Simulation summary

compound & symmetry & system & method & remark & result \\
\hline
monoclinic HfO₂ & No. 14 & La-W pair (La_{Hf}–W_{Hf}), defect charge -2, electron spin 3/2, point symmetry ~C1 & r2SCAN on HSE06 geometries & - & spin population summed over all Hf atoms 0.14 electrons; spin population summed over all La atoms 0.01 electrons; spin population summed over all O atoms 0.67 electrons; spin population summed over all W atoms 2.18 electrons \\
ordered Hf₀.₅Zr₀.₅O₂ & No. 7 & Si-Sr pair (Si_{Hf}–Sr_{Hf}), polar orthorhombic phase, alternating Hf/Zr (001) layers, charge state -1, S = 1/2, approximately C1 symmetry & r2SCAN on HSE06 geometries & this charge is never the stable one & spin population summed over all Hf atoms -0.01 electrons; spin population summed over all O atoms 1.01 electrons; spin population summed over all Si atoms 0.00 electrons; spin population summed over all Sr atoms 0.01 electrons; spin population summed over all Zr atoms -0.01 electrons \\
HfSiO4 & I41/amd & Mn on Hf's site, charge -1, spin 2, about C2v symmetry & DFT-HSE06 & - & spin population summed over all Hf atoms 0.01 electrons; spin population summed over all Mn atoms 3.83 electrons; spin population summed over all O atoms 0.15 electrons; spin population summed over all Si atoms 0.01 electrons \\